With r2SCAN meta-GGA, we obtain for monoclinic BaI₂·2H₂O [C2/c, monoclinic] an average QTAIM charge of Ba of 1.62 e, an average QTAIM charge of O of -1.26 e, an average QTAIM charge of H of 0.60 e and an average QTAIM charge of I of -0.74 e.
With r2SCAN meta-GGA, we obtain for hexagonal AlNbPt [P6₃/mmc, hexagonal] an average QTAIM charge of Nb of 0.98 e, an average QTAIM charge of Pt of -2.69 e and an average QTAIM charge of Al of 1.71 e.
Calculations on Sr2Cu3In [Fmmm] with r2SCAN meta-GGA yield an average QTAIM charge of Sr of 1.36 e, an average QTAIM charge of Cu of -0.67 e and an average QTAIM charge of In of -0.72 e.
Calculations on AgTe2F9 [P-1] with r2SCAN meta-GGA yield an average QTAIM charge of Ag of 0.87 e, an average QTAIM charge of Te of 2.78 e and an average QTAIM charge of F of -0.71 e.
Calculations on rhombohedral Ni₈RhY₃ [R3̄m, rhombohedral] with r2SCAN meta-GGA yield an average QTAIM charge of Y of 1.61 e, an average QTAIM charge of Ni of -0.46 e and an average QTAIM charge of Rh of -1.19 e.
Calculations on CuMnNbS4 [Imma] with r2SCAN meta-GGA yield an average QTAIM charge of Cu of 0.63 e, an average QTAIM charge of Mn of 1.31 e, an average QTAIM charge of Nb of 1.95 e and an average QTAIM charge of S of -0.97 e.
With r2SCAN meta-GGA, we obtain for orthorhombic GaNiZn [Pmmm, orthorhombic] an average QTAIM charge of Ni of -0.44 e, an average QTAIM charge of Zn of 0.21 e and an average QTAIM charge of Ga of 0.23 e.
With r2SCAN+rVV10, we obtain for monoclinic C₁₄H₈F₆N₂ [P2₁/c, monoclinic] an average QTAIM charge of C of 0.31 e, an average QTAIM charge of H of 0.09 e, an average QTAIM charge of N of -0.49 e and an average QTAIM charge of F of -0.68 e.
Calculations on orthorhombic PRh [Pnma, orthorhombic] with r2SCAN meta-GGA yield an average QTAIM charge of Rh of 0.02 e and an average QTAIM charge of P of -0.02 e.
With r2SCAN meta-GGA, we obtain for rhombohedral Li₆NbO₆Rb [R3̄m, rhombohedral] an average QTAIM charge of Rb of 0.78 e, an average QTAIM charge of Li of 0.88 e, an average QTAIM charge of Nb of 2.85 e and an average QTAIM charge of O of -1.49 e.
With r2SCAN meta-GGA, we obtain for orthorhombic AuCu₂PtZn₄ [Pmm2, orthorhombic] an average QTAIM charge of Pt of -1.04 e, an average QTAIM charge of Cu of 0.10 e, an average QTAIM charge of Au of -0.84 e and an average QTAIM charge of Zn of 0.42 e.
Calculations on rhombohedral Ir₂RuSc₄Sn [R3̄m, rhombohedral] with r2SCAN meta-GGA yield an average QTAIM charge of Sc of 1.56 e, an average QTAIM charge of Ru of -1.31 e, an average QTAIM charge of Ir of -2.07 e and an average QTAIM charge of Sn of -0.78 e.
Calculations on tetragonal SnVZr [P4/nmm, tetragonal] with r2SCAN meta-GGA yield an average QTAIM charge of Zr of 1.23 e, an average QTAIM charge of V of 0.48 e and an average QTAIM charge of Sn of -1.71 e.
With r2SCAN meta-GGA, we obtain for tetragonal Co₂TiV [P4/mmm, tetragonal] an average QTAIM charge of Ti of 1.33 e, an average QTAIM charge of V of 0.85 e and an average QTAIM charge of Co of -1.09 e.
Calculations on AgNiTe [F-43m] with r2SCAN meta-GGA yield an average QTAIM charge of Ag of 0.09 e, an average QTAIM charge of Ni of 0.07 e and an average QTAIM charge of Te of -0.16 e.
Calculations on CuAu2Zn [P4/mmm] with r2SCAN meta-GGA yield an average QTAIM charge of Cu of 0.34 e, an average QTAIM charge of Au of -0.49 e and an average QTAIM charge of Zn of 0.63 e.
With r2SCAN meta-GGA, we obtain for monoclinic CuS₅Y₆ [C2/m, monoclinic] an average QTAIM charge of Y of 1.73 e, an average QTAIM charge of Cu of -2.14 e and an average QTAIM charge of S of -1.64 e.
Calculations on hexagonal Cl₉Cs₃W₂ [P6₃/mmc, hexagonal] with r2SCAN+U+rVV10 yield an average QTAIM charge of Cs of 0.88 e, an average QTAIM charge of W of 1.75 e and an average QTAIM charge of Cl of -0.68 e.
With r2SCAN+U, we obtain for delafossite AgCoO2 [R-3m] an average QTAIM charge of Ag of 0.52 e, an average QTAIM charge of Co of 1.51 e and an average QTAIM charge of O of -1.02 e.
With r2SCAN+rVV10, we obtain for tetragonal C₉H₈N₄ [P4₂/n, tetragonal] an average QTAIM charge of C of 0.59 e, an average QTAIM charge of H of 0.12 e and an average QTAIM charge of N of -1.56 e.
With r2SCAN meta-GGA, we obtain for cubic NiPdScSn [F4̄3m, cubic] an average QTAIM charge of Sc of 1.57 e, an average QTAIM charge of Ni of -0.59 e, an average QTAIM charge of Pd of -1.00 e and an average QTAIM charge of Sn of 0.02 e.
With r2SCAN meta-GGA, we obtain for Sr2Pt2Cu [Immm] an average QTAIM charge of Sr of 1.34 e, an average QTAIM charge of Pt of -1.25 e and an average QTAIM charge of Cu of -0.18 e.
With r2SCAN meta-GGA, we obtain for PaC [Fm-3m] an average QTAIM charge of Pa of 1.93 e and an average QTAIM charge of C of -1.93 e.
Calculations on rhombohedral GaPd₂Y [R3̄m, rhombohedral] with r2SCAN meta-GGA yield an average QTAIM charge of Y of 1.76 e, an average QTAIM charge of Pd of -0.98 e and an average QTAIM charge of Ga of 0.21 e.
With r2SCAN+U+rVV10, we obtain for Rb2TlCu2Cl6 [P-1] an average QTAIM charge of Rb of 0.88 e, an average QTAIM charge of Tl of 0.93 e, an average QTAIM charge of Cu of 0.66 e and an average QTAIM charge of Cl of -0.67 e.
With r2SCAN meta-GGA, we obtain for Li3AuS2 [Ibam] an average QTAIM charge of Li of 0.89 e, an average QTAIM charge of Au of -0.07 e and an average QTAIM charge of S of -1.30 e.
With r2SCAN meta-GGA, we obtain for Tm3Ru [Pnma] an average QTAIM charge of Tm of 0.93 e and an average QTAIM charge of Ru of -2.80 e.
Calculations on Co2Ni2Ga [R-3m] with r2SCAN meta-GGA yield an average QTAIM charge of Co of 0.12 e, an average QTAIM charge of Ni of -0.25 e and an average QTAIM charge of Ga of 0.27 e.
Calculations on Mg14InAl [P4/mmm] with r2SCAN meta-GGA yield an average QTAIM charge of Mg of 0.53 e, an average QTAIM charge of In of -3.40 e and an average QTAIM charge of Al of -3.96 e.
With r2SCAN+rVV10, we obtain for monoclinic C₈H₂CrN₂O₅ [C2/c, monoclinic] an average QTAIM charge of Cr of 1.28 e, an average QTAIM charge of C of 0.93 e, an average QTAIM charge of O of -1.20 e, an average QTAIM charge of N of -1.53 e and an average QTAIM charge of H of 0.17 e.
With r2SCAN+rVV10, we obtain for tetragonal Br₂CdClTl [P4/mmm, tetragonal] an average QTAIM charge of Tl of 0.79 e, an average QTAIM charge of Cd of 1.15 e, an average QTAIM charge of Br of -0.63 e and an average QTAIM charge of Cl of -0.69 e.
With r2SCAN+rVV10, we obtain for rhombohedral Mo₂O₁₁Ta₂ [R3̄m, rhombohedral] an average QTAIM charge of Ta of 3.11 e, an average QTAIM charge of Mo of 2.78 e and an average QTAIM charge of O of -1.07 e.